First-principles data

Crystal	Symmetry	Theory	Remark	Magnetic moment per atom [Bohr magnetons per atom]
monoclinic Gd3As2Te	C2/m	DFT-r2SCAN	-	0.0
orthorhombic GaIn2TlTe4	I222	r2SCAN+rVV10	-	0.0
monoclinic Sn2SiSe6	C2/c	r2SCAN+rVV10	-	0.0
monoclinic CoMgBaN2	C2/m	DFT-r2SCAN	-	0.0
orthorhombic Cu2Y2Ge3	Cmcm	DFT-r2SCAN	-	0.0
cubic Zr2Sc2O7	Fd-3m	DFT-r2SCAN	-	0.0
monoclinic Nb5Sr4O15	C2/m	DFT-r2SCAN	-	0.0
triclinic WCuO4	-	DFT-r2SCAN	-	0.0
orthorhombic Sn7Ce3	Cmmm	DFT-r2SCAN	-	0.0
orthorhombic TiCu2Cs2Te4	C222	r2SCAN+rVV10	-	0.0
trigonal ordered Hg0.5Cd0.5S	P3m1	DFT-HSE06	-	0.0
tetragonal Al2CuAsSe2	I-4m2	r2SCAN+rVV10	-	0.0
orthorhombic GaPd2Y	Pnma	DFT-r2SCAN	-	0.0
hexagonal LaHBr2	P63/mmc	HSE06+D3	-	0.0
tetragonal Ag4SiO4	P42/n	HSEsol	-	0.0
monoclinic KSbB2O6	Cc	DFT-HSE06	-	0.0
orthorhombic TaGaBr8	Cmcm	DFT-r2SCAN	-	0.0
orthorhombic PbCsBr3	Pnma	HSE06+D3	-	0.0
monoclinic V6Mg2Cu8BaO26	Pm	r2SCAN+U	-	0.0
triclinic V6Ni11O26	P-1	r2SCAN+U	the magnetic order is undecided	0.0
weberite-type TaSm3O7	C2221	r2SCAN+rVV10	4f moments left out	0.0
monoclinic Hg2Ge2AsP3	C2	r2SCAN+rVV10	-	0.0
Na2ZnGeSe4	I-4	DFT-r2SCAN	-	0.0
hexagonal NiFe3P2	P-62m	DFT-r2SCAN	-	0.0